Calculated properties

trigonal RhCo2 (P-3m1, No. 164), under biaxial strain of -1% in the (0001) plane
functional: GGA-PBEsol
strain perpendicular to the (0001) plane: 0.632 %